Calculated properties

When a Cl atom (bonded to 3 Ir of the surface; one of 2 alike) of reacted Cl2 (split into 2 × Cl (on Ir)) on bare (111)-oriented iridium surface (surface concentration Γ = 0.98 nm⁻²) is calculated with RPBE ΔSCF on r2SCAN+rVV10 geometries (remark: not checked against measurements; other products may be lower), the Cl 2p3/2 binding energy shift relative to Cl bonded to Cl in gas-phase Cl2, after adding the work function of the adsorbate-free surface is -3.60 eV.
When a Cl atom (in Cl2MoO; bonded to Mo; accepting an H bond from O; one of 2 alike) of the adsorbed product of the step O-H* + O-MoOCl3* → (O)2MoOCl2* + HCl (earlier: MoOCl4 binds at O-H and loses Cl as HCl) on amorphous SiO2 with a surface OH density of 4.1 nm⁻² (surface concentration Γ = 0.69 nm⁻²) is calculated with r2SCAN ΔSCF on r2SCAN+rVV10 geometries (remark: not checked against measurements; one small patch, and a learned potential made the glass; the surface is metastable, as it has a lower form; the product may have lower forms), the Cl 2p3/2 core-electron binding energy shift (ΔCEBE) relative to Cl bound to Mo in an isolated MoOCl4 molecule is -0.79 eV, the initial-state term of ΔE_B(Cl 2p3/2) relative to Cl attached to Mo in MoOCl4 gas is -0.36 eV and the final-state contribution to the Cl 2p3/2 core-level shift relative to Cl bonded to Mo in gas-phase MoOCl4 is -0.43 eV.
We ran PBEsol ΔSCF on r2SCAN+rVV10 geometries on a Cl atom (bonded to Hf; accepting an H bond from O) of intact adsorbed HfCp2Cl2 on amorphous Al2O3 with 7.2 OH per nm² (coverage 0.90 per nm²) (remark: not checked against measurements; one small patch, and a learned potential made the glass; the surface is metastable, as it has a lower form) and found that its core-level Cl 2p3/2 binding-energy shift (relative to Cl bonded to Hf in gaseous HfCp2Cl2) is -1.16 eV.
We ran RPBE ΔSCF on r2SCAN+rVV10 geometries on a Cl atom (bonded to Hf, and to 2 Ru of the surface) of intact adsorbed HfCl4 on O-precovered Ru(0001) (0.25 ML, hcp sites, 2×2) (surface concentration Γ = 0.99 nm⁻²) (remark: not checked against measurements) and found that its ΔBE(Cl 2p3/2) vs. Cl bonded to Hf in HfCl4(g) (adsorbate-free surface work function Φ added) is -2.20 eV.
When a Cl atom (bonded to Si of the surface; one of 2 alike) of reacted Cl2 (split into 2 × Cl (on Si)) on hydrogen-terminated silicon (111) with one hydrogen atom on each outermost silicon atom (surface concentration Γ = 0.87 nm⁻²) is calculated with PBEsol ΔSCF on r2SCAN+rVV10 geometries (remark: not checked against measurements; other products may be lower), the chemical shift ΔE_b of the chlorine 2p3/2 binding energy relative to chlorine bonded to chlorine in Cl2 vapour is -4.30 eV.
When a Cl atom (in Cl2HHfO; bonded to Hf, and to Hf of the surface) of the adsorbed product of the step O-HfCl3* + H2O → O-HfCl2(OH)* + HCl (earlier: HfCl4 binds at O-H and loses Cl as HCl) on HfO2(-111) (monoclinic, hydroxylated, 2.3 terminal OH nm⁻² + 2.3 bridging OH nm⁻²) (surface concentration Γ = 0.76 nm⁻²) is calculated with r2SCAN ΔSCF on r2SCAN+rVV10 geometries (remark: not checked against measurements; the product may have lower forms), the Cl 2p3/2 core-electron binding energy shift (ΔCEBE) relative to Cl bound to Hf in an isolated HfCl4 molecule is -2.46 eV, the initial-state term of ΔE_B(Cl 2p3/2) relative to Cl attached to Hf in HfCl4 gas is -1.29 eV and the final-state contribution to the Cl 2p3/2 core-level shift relative to Cl bonded to Hf in gas-phase HfCl4 is -1.17 eV.